sodium-doped cubic rocksalt ZnO (8.33% of cation sites) with a compensating oxygen deficiency of 4.17% of the O sites, 0 GPa, Zn44Na4O46 quasirandom supercell, single configuration by LDA (remark: not checked against measurements) → lattice constant a 4.231 Å
interstitial O near the interface of SiO2 with the polar 4H-SiC faces, (0001) and (000-1), 0.6 Å into the amorphous SiO2 from interface 2, the C face, (000-1), of 4H-SiC against SiO2, bonded to 2 Si at charge 0, bonded to 2 Si at charge -2, Fermi level at the VBM of 4H-SiC, against O2 molecules by HSE06 (remark: one site in one model; includes a wider rearrangement of the stack; its rebonding leaves an atom further out short of a bond; the defect moves or rebonds away from this site; not converged with the cell's size; not checked against measurements) → formation energy (charge -2) 3.39 eV
amorphous multicomponent oxide with In, Ga and Zn cations in a mole ratio of 2:1:1, H that isn't a hydroxyl's at an O vacancy holding one H (charge 0; with one electron trapped on metals) by r2SCAN (remark: not checked against measurements; a learned potential made the glass; such forms are almost never the stable ones; some sites may ionize in a larger cell; some sites ionize in HSE06; some sites have a separate and much higher structure than the next lower charge's) → isotropic ¹H hyperfine coupling (mean over 12 sites) 91 MHz, isotropic ¹H hyperfine coupling (lowest of 12 sites) 7.0 MHz, isotropic ¹H hyperfine coupling (highest of 12 sites) 238 MHz, scatter (1σ) of the isotropic ¹H hyperfine coupling (over 12 sites) 80 MHz
Co(CO)2 adsorbed on the Al/Co-terminated (110) surface of CoAl precovered with Al at 13.2 nm⁻², cell cross-section 0.91 nm^2 by RPBE//rev-vdW-DF2 (remark: the same calculation in rev-vdW-DF2 missed its lab check on clean surfaces) → formation energy (against Co(s), CH4(g), H2O(g) and H2(g)) 2.25 eV
GaP, magnesium–oxygen defect pair (Mg_Ga–O_P), charge -2, atom: P with 3 Ga at 2.32 to 2.34 Å and 1 Mg at 2.58 Å, 2.6 Å from the defect by HSE06 ΔSCF on r²SCAN geometries (remark: such values missed their lab check, which had only other elements; one k-point can split like atoms by about 0.3 eV) → core-level P 2p binding-energy shift (relative to the perfect crystal) -1.09 eV
m-HfO2(010) with TiN(001) top and bottom electrodes, N atom (bonded to 4 Ti at 1.97 to 2.23 Å and 1 La at 2.36 Å; bonded to the added La; in the electrode's outer plane) at La on Ti's site (1.0 Å outside the electrode's outer plane) in a stack by PBEsol ΔSCF on r²SCAN geometries (remark: atoms' shifts narrowly missed their lab check; one small model of the interface; the stack has a lower, rebuilt form; includes a wider rearrangement of the stack) → core-level N 1s binding energy (from the Fermi level, calibrated to one measured line) 396.50 eV, core-level N 1s binding-energy shift (relative to the mean line inside the electrode without the defect) -0.76 eV, initial-state part of the N 1s shift (relative to the mean line inside the electrode without the defect) -0.76 eV, final-state (screening) part of the N 1s shift (relative to the mean line inside the electrode without the defect) 0.00 eV
gaseous AgO, name: silver monoxide by binary-encounter-Bethe (BEB) theory on G0W0 levels//ωB97X-D3(BJ) (remark: not checked against measurements) → total electron-impact ionization cross section at 10 eV 0.0880 Å², total electron-impact ionization cross section at 12 eV 0.481 Å², total electron-impact ionization cross section at 15 eV 1.38 Å², total electron-impact ionization cross section at 20 eV 3.02 Å², total electron-impact ionization cross section at 30 eV 5.17 Å², total electron-impact ionization cross section at 50 eV 7.06 Å²
reaction Ir(C2H4)2(acac)* → Ir(C2H4)2* + acac* on Ir(211) precovered with 7.7 NH per nm², 1.82 nm² cell, acac: acetylacetonate by optB88-vdW//rev-vdW-DF2 (remark: the same calculation in rev-vdW-DF2 missed its lab check on clean surfaces' barriers; the barrier may be far too high, as the path may not begin at the reactant's lowest pose; DFT didn't follow the whole path; it binds differently on the clean surface) → energy of the transition state less that on the clean surface, both relative to the gas 2.70 eV